ωB97M-V/SMD//B3LYP-D4 gives the aqueous oxidation of the Si-Si bond of SiH(OH)2-SiH3 (a cluster model of silicon) by H2O2 with NH3 (3 further explicit waters, etchant at 1 mol/L, its parts already together, multistep oxidation) (remark: this method missed its lab check) a Gibbs energy of the reactant complex relative to the separated reactants (25 °C) of 21.2 kJ/mol, a Gibbs energy of the first transition state relative to the separated reactants (Si-O forms, 25 °C) of 43.4 kJ/mol, a Gibbs energy of the intermediate relative to the separated reactants (adduct, 25 °C) of 29.0 kJ/mol, a Gibbs energy of the second transition state relative to the separated reactants (Si-O forms, Si-Si breaks, O-O breaks and 2 H transfers, 25 °C) of 46.1 kJ/mol and a Gibbs energy of the product complex relative to the separated reactants (25 °C) of -533.6 kJ/mol.
ωB97M-V/C-PCM//B3LYP-D4 gives the aqueous cleavage of the B-O bond of B(OH)2-OSi(OH)3 (a cluster model of borosilicate glass) by HF2⁻ (no further explicit waters, etchant at 1 mol/L, associative path) (remark: this method missed its lab check; with so few waters the separated reactants lie too high, so the etchant seems too reactive) a Gibbs energy of the reactant complex relative to the separated reactants (25 °C) of -10.8 kJ/mol, a Gibbs energy of the first transition state relative to the separated reactants (B-F forms and H transfer, 25 °C) of 22.4 kJ/mol, a Gibbs energy of the intermediate relative to the separated reactants (adduct, 25 °C) of -10.3 kJ/mol, a Gibbs energy of the second transition state relative to the separated reactants (B-O breaks and H transfer, 25 °C) of 45.5 kJ/mol and a Gibbs energy of the product complex relative to the separated reactants (25 °C) of -27.6 kJ/mol.
PBE0-D3(BJ)/SMD//B3LYP-D4 gives the wet-chemical oxidation by aqueous AcOOH of the Si-C bond of Si(OH)$_{2}$F-CH$_{2}$SiH$_{3}$, a cluster representing SiC or SiCO (3 further explicit waters, etchant at 1 mol/L, multistep oxidation) (remark: this method missed its lab check) a Gibbs energy of the reactant complex relative to the separated reactants (25 °C) of 13.5 kJ/mol, a Gibbs energy of the intermediate relative to the separated reactants (adduct, 25 °C) of 64.1 kJ/mol, a Gibbs energy of the second transition state relative to the separated reactants (C-O forms, Si-C breaks, O-O breaks and H transfer, 25 °C) of 130.0 kJ/mol and a Gibbs energy of the product complex relative to the separated reactants (25 °C) of -295.0 kJ/mol.
PBE0-D3(BJ)/SMD//B3LYP-D4 gives the aqueous cleavage of the Si-H bond of SiH-H on an edge of a ten-atom cage cut from silicon and capped with H, as on a (100) face (a cluster model of silicon) by water (helped by NH3) (3 further explicit waters, etchant at 1 mol/L, associative path) (remark: this method missed its lab check) a Gibbs energy of the reactant complex relative to the separated reactants (25 °C) of 24.6 kJ/mol, a Gibbs energy of the first transition state relative to the separated reactants (Si-O forms and H transfer, 25 °C) of 72.1 kJ/mol, a Gibbs energy of the intermediate relative to the separated reactants (adduct, 25 °C) of 53.6 kJ/mol, a Gibbs energy of the second transition state relative to the separated reactants (Si-H breaks and H transfer, 25 °C) of 82.2 kJ/mol and a Gibbs energy of the product complex relative to the separated reactants (25 °C) of -26.1 kJ/mol.
ωB97M-V/C-PCM//B3LYP-D4 predicts that the aqueous cleavage of the Si-O bond of Si(C(CH3)3)(OH)2-OSiH3 (a cluster model of a low-k film or a silane's monolayer) by water (3 further explicit waters, in pure water, associative path) (remark: this method missed its lab check) has a Gibbs energy of the reactant complex relative to the separated reactants (25 °C) of 10.7 kJ/mol, a Gibbs energy of the intermediate relative to the separated reactants (adduct, 25 °C) of 125.5 kJ/mol and a Gibbs energy of the product complex relative to the separated reactants (25 °C) of 28.9 kJ/mol.
ωB97M-V/SMD//B3LYP-D4 gives the aqueous cleavage of the Si-O bond of Si(OSiH3)F2-OSiH3 (a cluster model of SiO2) by OH⁻ (1 further explicit water, etchant at 1 mol/L, associative path) (remark: this method missed its lab check; with so few waters the separated reactants lie too high, so the etchant seems too reactive) a Gibbs energy of the reactant complex relative to the separated reactants (25 °C) of 20.9 kJ/mol, a Gibbs energy of the intermediate relative to the separated reactants (adduct, 25 °C) of -84.8 kJ/mol, a Gibbs energy of the second transition state relative to the separated reactants (Si-O breaks and H transfer, 25 °C) of -19.8 kJ/mol and a Gibbs energy of the product complex relative to the separated reactants (25 °C) of -75.2 kJ/mol.
LC-ωPBE-D3(BJ)/SMD//B3LYP-D4 gives the aqueous cleavage of the Ge-Si bond of Ge(SiH3)2(OH)-SiH3 (a cluster model of SiGe) by HF with H3O⁺ (3 further explicit waters, etchant at 1 mol/L, its parts already together, direct path with no adduct) (remark: this method missed its lab check) a Gibbs energy of the reactant complex relative to the separated reactants (25 °C) of 8.1 kJ/mol, a Gibbs energy of the transition state relative to the separated reactants (Ge-F forms, Ge-Si breaks and 2 H transfers, 25 °C) of 177.2 kJ/mol and a Gibbs energy of the product complex relative to the separated reactants (25 °C) of -1.2 kJ/mol.
PBE0-D3(BJ)/SMD//B3LYP-D4 gives the aqueous cleavage of the Sn-O bond of Sn(OH)3-OSn(OH)2CH3 (a cluster model of a tin-oxo resist) by acid hydrolysis with H3O⁺ (3 further explicit waters, etchant at 1 mol/L, hydrolysis) (remark: this method missed its lab check; includes the metal's uptake of water; the metal may hold too few waters; forms with a further bridge, which can be much lower, were left out) a Gibbs energy of the reactant complex relative to the separated reactants (25 °C) of -44.6 kJ/mol, a Gibbs energy of the transition state relative to the separated reactants (Sn-O breaks, 25 °C) of -22.7 kJ/mol and a Gibbs energy of the product complex relative to the separated reactants (25 °C) of -39.9 kJ/mol.
PBE0-D3(BJ)/SMD//B3LYP-D4 gives the silicon nitride wet-etch step in which aqueous HF with H$_{3}$PO$_{4}$ breaks the Si-N bond of the model cluster SiH(OH)$_{2}$-NHSiH$_{3}$ (3 further explicit waters, etchant at 1 mol/L, its parts already together, associative path) (remark: this method missed its lab check) a Gibbs energy of the reactant complex relative to the separated reactants (25 °C) of 10.7 kJ/mol, a Gibbs energy of the first transition state relative to the separated reactants (Si-F forms and 2 H transfers, 25 °C) of 38.9 kJ/mol, a Gibbs energy of the intermediate relative to the separated reactants (adduct, 25 °C) of -15.7 kJ/mol and a Gibbs energy of the product complex relative to the separated reactants (25 °C) of -54.6 kJ/mol.
r2SCAN-D4/SMD//B3LYP-D4 gives the aqueous cleavage of the Si-O bond of Si(OH)3-OH by H3PO4 (4 further explicit waters, etchant at 1 mol/L, associative path) (remark: this method missed its lab check) a Gibbs energy of the reactant complex relative to the separated reactants (25 °C) of 2.0 kJ/mol, a Gibbs energy of the first transition state relative to the separated reactants (Si-O forms, 25 °C) of 58.5 kJ/mol, a Gibbs energy of the first intermediate relative to the separated reactants (adduct, 25 °C) of 49.6 kJ/mol, a Gibbs energy of the second transition state relative to the separated reactants (H transfer, 25 °C) of 53.7 kJ/mol, a Gibbs energy of the second intermediate relative to the separated reactants (adduct, 25 °C) of 52.2 kJ/mol and a Gibbs energy of the third intermediate relative to the separated reactants (adduct, 25 °C) of 43.6 kJ/mol.
ωB97M-V/C-PCM//B3LYP-D4 predicts that the F⁻-induced scission of the Zr–O bond of ZrF$_{3}$-OSi(OH)$_{3}$ (a model cluster for Zr silicate) in water (3 further explicit waters, etchant at 1 mol/L, a path on which the metal first binds the new group) (remark: this method missed its lab check; includes the metal's uptake of water; the metal may hold too few waters; forms with a further bridge, which can be much lower, were left out) has a Gibbs energy of the reactant complex relative to the separated reactants (25 °C) of -133.2 kJ/mol, a Gibbs energy of the first transition state relative to the separated reactants (Zr-F forms, 25 °C) of -99.6 kJ/mol, a Gibbs energy of the first intermediate relative to the separated reactants (with the bond whole and a new group other than water on the metal, 25 °C) of -159.9 kJ/mol, a Gibbs energy of the second transition state relative to the separated reactants (2 H transfers, 25 °C) of -114.7 kJ/mol, a Gibbs energy of the second intermediate relative to the separated reactants (with the bond whole and a new group other than water on the metal, 25 °C) of -131.1 kJ/mol and a Gibbs energy of the product complex relative to the separated reactants (25 °C) of -138.1 kJ/mol.
LC-ωPBE-D3(BJ)/SMD//B3LYP-D4 gives the aqueous cleavage of the Si-O bond of Si(OSiH3)F2-OSiH3 (a cluster model of SiO2) by H3PO4 (no further explicit waters, etchant at 1 mol/L, associative path) (remark: this method missed its lab check) a Gibbs energy of the reactant complex relative to the separated reactants (25 °C) of 26.3 kJ/mol, a Gibbs energy of the first transition state relative to the separated reactants (Si-O forms, 25 °C) of 44.6 kJ/mol, a Gibbs energy of the intermediate relative to the separated reactants (adduct, 25 °C) of 34.1 kJ/mol, a Gibbs energy of the second transition state relative to the separated reactants (Si-O breaks and H transfer, 25 °C) of 57.1 kJ/mol and a Gibbs energy of the product complex relative to the separated reactants (25 °C) of 38.7 kJ/mol.